First-principles data

According to r²SCAN, Hg₈Sb₃O₄F₁₅ (#2) has a formation energy per atom of -1.67 eV per atom.